a one-layer CuGaP2Se6 sheet adopting the CuInP2S6 structure (P up, relaxed from a polar starting geometry) was studied in GGA-PBEsol (remark: the same calculation in r2SCAN+rVV10 missed its lab check; another form is lower than the polar one), where its Δz of the mobile cation above the central plane equals 1.236 angstrom.
a CuInP2S6-type monolayer of CuSbP2S6 (relaxed from a polar start, dipole pointing up) was studied in DFT-LDA (remark: the same calculation in r2SCAN+rVV10 missed its lab check; another form is lower than the polar one), where its Δz of the mobile cation above the central plane equals 1.342 angstrom.